DFT results

formula & space group & case & functional & maximum host-atom displacement [angstrom] \\
\hline
rhombohedral C1 Ge1 Si2 & R3m, no. 160 & neutral interstitial Ge, simulation box of 28 atoms & DFT (PBEsol) & 1.655 \\